At the HSE06 on r2SCAN+rVV10 geometries level, wurtzite AlN with Sc on 16.7% of the cation sites ((0001) film at 0% biaxial strain, one quasi-random Al40Sc8N48 cell, uniform polarization reversal through the layered hexagonal structure) shows a computed band gap (at the transition state) of 3.20 eV.
According to r2SCAN+rVV10, tetragonal P42/nmc HfO2 (in-plane cell vectors of the polar phase's (011) plane scaled by -1% biaxial strain, own orientation of lowest energy) (remark: not checked against measurements; the tetragonal cell is distorted, and is tetragonal only on average) has a computed band gap of 4.63 eV.
According to HSE06 on r2SCAN+rVV10 geometries, rock salt AlN with Ca on 16.7% of the cation sites and Hf on 16.7% of the cation sites (stress-free, one quasi-random Al32Ca8Hf8N48 cell) (remark: this method missed its lab check) has a computed band gap (counting any defect levels) of 2.75 eV.
At the HSE06 level, cerium-doped tetragonal ZrO2 (space group P42/nmc) with clustered, neighbouring dopants occupying 12.5% of the cation sites (relaxed lattice, Zr28Ce4O64 simulation cell) (remark: not checked against measurements) shows a computed band gap (counting any defect levels) of 4.23 eV.
According to HSE06 on r2SCAN+rVV10 geometries, charge-compensated La/Sc co-doped polar orthorhombic HfO2 (Pca2_1) with La on 3.12% and Sc on 3.12% of cation sites and vacancies on 1.56% of O sites (cell relaxed to zero stress, single Hf30LaScO63 SQS, all units switched together through Pbcm, oxygen penetrating the cation planes) has a computed band gap (at the transition state) of 4.92 eV.
According to HSE06 on r2SCAN+rVV10 geometries, polar orthorhombic (Pca21) HfO2 with Ti on 6.25% of the cation sites ((111) film at -3% biaxial strain, one quasi-random Hf30Ti2O64 cell, lowest unconstrained path found for polarization reversal in 32 formula units) has a computed band gap (at the transition state) of 4.80 eV.
According to DD-PBE0 on r2SCAN+rVV10 geometries, rock-salt-structured MgO with Mg-site Ca substitution (1 in 16 f.u.) (stress-free, space group Im-3m) (remark: not checked against measurements) has a computed band gap of 7.80 eV.
According to HSE06, polar orthorhombic (Pca21) Hf0.5Zr0.5O2 with Sc on 6.25% of the cation sites, compensating vacancies on 1.56% of the O sites and uncompensated vacancies on 3.12% of the O sites (stress-free, one quasi-random Hf15Zr15Sc2O61 cell) (remark: not checked against measurements) has a computed band gap (counting any defect levels) of 2.16 eV.
According to HSE06, Sb-substituted wurtzite GaN (4.17% cation-site substitution) (zero stress, one Ga46Sb2N48 special quasirandom structure (SQS)) (remark: this method missed its lab check) has a computed band gap (counting any defect levels) of 1.58 eV.
According to LDA, tetragonal (P42/nmc) HfO2 with Sm on 18.8% of the cation sites and compensating vacancies on 4.69% of the O sites (stress-free, one quasi-random Hf26Sm6O61 cell) (remark: not checked against measurements; the tetragonal cell is distorted, and is tetragonal only on average; nearer to cubic than to tetragonal; 4f levels left out) has a computed band gap (counting any defect levels) of 3.90 eV.
According to r2SCAN, the P21/c polymorph of ZrO2 with an overall cation-site Y occupancy of 6.25%, a compensating O-site vacancy fraction of 1.56% and the dopants ordered to fill contiguous cation planes one at a time, perpendicular to the polar polymorph's c axis (relaxed lattice, Zr30Y2O63 simulation cell) (remark: not checked against measurements) has a computed band gap (counting any defect levels) of 4.10 eV.
At the HSE06 on r2SCAN+rVV10 geometries level, charge-compensated Gd/Ti co-doped polar orthorhombic ZrO2 (Pca2_1) with Gd on 6.25% and Ti on 3.12% of cation sites and vacancies on 1.56% of O sites (zero stress, one Zr29Gd2TiO63 special quasirandom structure (SQS)) (remark: not checked against measurements; 4f levels left out) shows a computed band gap (counting any defect levels) of 4.39 eV.
According to PBEsol, wurtzite Al0.75Sc0.25N alloyed with Be at 4.17% of the metal sites and O at 4.17% of the non-metal sites (zero stress, one Al34Sc12Be2N46O2 special quasirandom structure (SQS)) (remark: the same calculation in HSE06 missed its lab check) has a computed band gap (counting any defect levels) of 3.38 eV.
According to HSE06 on r2SCAN+rVV10 geometries, polar orthorhombic (Pca21) ZrO2 with Sr on 3.12% of the cation sites and compensating vacancies on 1.56% of the O sites ((001) film at -2% biaxial strain, one quasi-random Zr31SrO63 cell, uniform polarization reversal with oxygen crossing the cation planes, through Pbcm) has a computed band gap (at the transition state) of 4.83 eV.
At the HSE06 on r2SCAN+rVV10 geometries level, Sc-doped rocksalt GaN with 50% of the cation sites substituted (zero stress, one Ga24Sc24N48 special quasirandom structure (SQS)) (remark: this method missed its lab check) shows a computed band gap (counting any defect levels) of 2.51 eV.
At the HSE06 on r2SCAN+rVV10 geometries level, anatase TiO2:Te (3 Te_Ti per 8 f.u.) (single SQS, zero stress, space group P1) (remark: not checked against measurements; the anatase cell is partly reconstructed) shows a computed band gap of 3.88 eV.